Within DFT-LDA, monoclinic BBrClI in No. 11 (under 1 GPa) is found to have a V/N of 27 Å³ per atom.
monoclinic Hg₆S₂SeTe₃ in No. 8 was studied in DFT (PBEsol), where its bulk modulus B_0 equals 47 GPa.